DFT results

amorphous InGaZnO4, In atom (neighbours O at 2.05, 2.09, 2.24 and 2.34 Å; H at 1.75 Å; nearest metal In at 3.17 Å; 1.75 Å from the defect) at an O vacancy holding two H (charge 0; as two H on metals; the missing O was bonded to 2 In and 1 Zn; nearest metals In at 2.0 Å, In at 2.4 Å, Zn at 3.2 Å, Ga at 3.3 Å and Ga at 3.6 Å)
functional: DFT-r2SCAN
remark: such values missed their lab check, which had only other elements; a learned potential made the glass
¹¹⁵In nuclear quadrupole coupling constant (C_Q): -440 MHz
electric-field-gradient (EFG) asymmetry η: 0.48

methylated amorphous SiO2 (a model of SiOCH), with 2.8 Si-CH3 and 1.4 OH per nm², reaction Mo(cht)(CO)3 → Mo(cht)(CO)2* + CO (Mo(cht)(CO)3 = tricarbonyl(cycloheptatriene)molybdenum), 1.45 nm² cell
functional: optB88-vdW//r²SCAN+rVV10
remark: not checked against measurements; one patch of a glass that a learned potential made; the slab may have a lower form
ΔE_rxn (separated reactants → adsorbed products): 0.64 eV
ΔE_r for non-interacting reactants going to non-interacting products: 0.86 eV
energy required to desorb the gaseous product: 0.22 eV